Simulation summary

AcGaF6 [R-3m], (11-20) surface, 3.6 Å film | PET-MAD-S 1.6 (machine-learned potential) | surface energy per unit area 0.55 J/m²
Cs2BaSn2S4 [C2/m], (010) surface, 4.1 Å film | HISS | calculated energy gap 2.09 eV
CuMnTe<sub>2</sub> [P-4m2] | HSE06 hybrid DFT | highest spin moment of any atom 4.463 μB
BaAu4As2, (100) film, about 12 Å thick (on the ordered crystal's own axes) | DFT (PBEsol) | electron work function 3.74 eV
Sr3PdP4 [Immm], Ba substituting for Sr (8-fold site), 1 in 12 | r2SCAN+SOC | substitutional energy 0.04 eV
Sn<sub>6</sub>B<sub>3</sub>O<sub>9</sub>BrCl<sub>2</sub> [R3] | r2SCAN meta-GGA | m<sub>h</sub>* (harmonic average over directions) 1.025 mₑ | enthalpy of mixing ΔH<sub>mix</sub> from the P321 end members Sn<sub>2</sub>BO<sub>3</sub>Br and Sn<sub>2</sub>BO<sub>3</sub>Cl 1.875 meV per atom
Pd<sub>9</sub>Cu<sub>2</sub>Bi [P4/mmm], Pt-for-Pd substitution (Pt<sub>Pd</sub>) (site 2 of 4), sublattice concentration 1/18 | DFT (PBEsol) | substitutional energy -0.08 eV
SrTiF6 [R-3m], (11-20) surface, 3.6 Å film | HISS | calculated direct gap E<sub>g</sub>,dir 8.034 eV
TiMo4S8Se2, Fe substituting for Mo (site 2 of 4) in a sheet, 1 in 8 | HSE06 hybrid DFT (remark: doubtful) | electron affinity χ 5.02 eV
Ti<sub>2</sub>Co<sub>7</sub> [Fmmm] | DFT (PBEsol) (remark: without LO-TO splitting) | ω<sub>max</sub>(Γ) 422 cm-1
Co2AgAl4 [R3m], Mn substituting for Co (3-fold site), 1 in 8 | DFT (PBEsol) (remark: doubtful) | total spin moment per cell 5.723 μB
Cu<sub>3</sub>Nb<sub>2</sub>O<sub>8</sub> [P-1], Zn-for-Nb substitution (Zn<sub>Nb</sub>), sublattice concentration 1/4 | DFT (PBEsol) (remark: not the ground state; doubtful: the moment doesn't fit the electron count, so bands are partly filled on this k-mesh) | electronic density of states near the Fermi level (within about 0.4 eV) 0.332 states/eV per atom | DOS spin polarization near E<sub>F</sub> -3.21 % | total spin moment per cell 1.158 μB | highest spin moment of any atom 0.502 μB
Ba<sub>2</sub>Y<sub>2</sub>Ge<sub>2</sub>O [I4/mmm], (100) facet, 9.3 Å slab | r2SCAN+D3(BJ) | electron work function 2.16 eV
NbMoO<sub>5</sub> [P4/nmm] | r2SCAN meta-GGA | ΔE<sub>f</sub> -2.47 eV per atom
Cr2ZnC [R-3m], (11-20) surface, 8.4 Å film | N12 | electronic density of states near the Fermi level (within about 0.2 eV) 0.944 states/eV per atom | DOS spin polarization near E<sub>F</sub> 21.70 % | highest spin moment of any atom 2.555 μB
Sc<sub>3</sub>As<sub>2</sub>S [Immm] | DFT (PBEsol) | ΔE<sub>f</sub> -1.65 eV per atom